Simulation summary

We ran DFT (r2SCAN) on Sn$_4$S$_7$O in P1, #1 (remark: doubtful: it includes the strain energy of another functional's geometry) and found that its energy of mixing ΔE$_{mix}$ (reference states: SnO$_2$ and SnS$_2$, both in space group Pbcn) is 77.12 meV atom⁻¹.

When the (0001) face of Ru$_3$Mo in P6$_3$/mmc, #194 (12.9 Å thick film) is calculated with DFT (PBE), the calculated electronic band gap is 0.00 eV.

When Sn$_4$Pb$_4$S$_4$Te$_3$Se in R3m, #160 is calculated with PET-OMat-S (machine-learned potential), the Debye temperature derived from elastic moduli is 173.9 K.

When silicon incorporated on the gallium sublattice (next to 4 Bi) in InGa$_2$SbBi$_2$ in P3m1, #156 (substituted fraction x = 1/8) is calculated with DFT (PBEsol), the substitution energy is 0.93 eV.

When corundum-type In2O3 in R-3c is calculated with GLLB-SC, the calculated electronic band gap is 2.71 eV. When it is measured, the band gap is 3.0 eV (corundum type, approximate).

When SnSi4C2Ge3 in Cm is calculated with AM05, the N(E) within ~0.4 eV of E$_F$ is 0.068 states/eV per atom.

When Ni2GeSi in Pmn21 is calculated with MACE-MPA-0 (machine-learned potential), the lowest Γ-point phonon frequency excluding acoustic modes (imaginary reported as negative) is 119.0 cm^-1.

When the (001) surface of Ti3Sn in Cmcm (7.0 Å film) is calculated with DFT (PBE) (remark: doubtful: it includes the strain energy of another functional's geometry), the surface energy γ is 1.61 J/m2.

We ran PET-MAD-S 1.6 (machine-learned potential) on La3Ag3AuSn4 in Cm and found that its Hill-averaged shear modulus G$_H$ is 32.98 GPa, its E$_{VRH}$ is 84.36 GPa, its highest phonon frequency at q = 0 for the cell used in the calculation is 166.1 cm^-1 and its energy of mixing ΔE$_{mix}$ (reference states: La$_3$Ag$_4$Sn$_4$ and La$_3$Au$_4$Sn$_4$, both in space group C2/m) is -3.230 meV atom⁻¹.

We ran PBE+D3 on the (100) face of ZnNaP in P4/nmm, #129 (10.0 Å thick film) and found that its electron affinity is 2.92 eV.

We ran DFT (PBE) on Ga$_3$PAs$_2$ in P6$_3$mc, #186 and found that its calculated min. direct gap is 0.846 eV.

When CdGeO$_3$ in R$\bar{3}$c, #167 is calculated with HSE06@PBE, the calculated largest spacing between adjacent energy levels near the Fermi level is 2.740 eV and the calculated highest occupied to lowest unoccupied eigenvalue gap is 2.740 eV.